Compound & Case & Functional & Remark & Average first-shell distance around oxygen [Å] & Smallest first-neighbour distance around oxygen [Å] & d$_{max}$(O–NN) [Å] & off-centre displacement of oxygen [Å] & Total spin moment per impurity [Bohr magnetons] & Average nearest-neighbor distance of the replaced atom in the undoped crystal [Å] \\
\hline
AlSb (space group F-43m) doped with 2.7×10²⁰ cm⁻³ O occupying 1.56% of the Sb sublattice & neutral impurity under periodic boundary conditions, site-symmetry group 3m, cell constrained to the undoped r2SCAN+rVV10 lattice & DFT-r2SCAN & not checked against measurements & 2.313 & 1.917 & 3.500 & 0.77 & 1 & 2.667 \\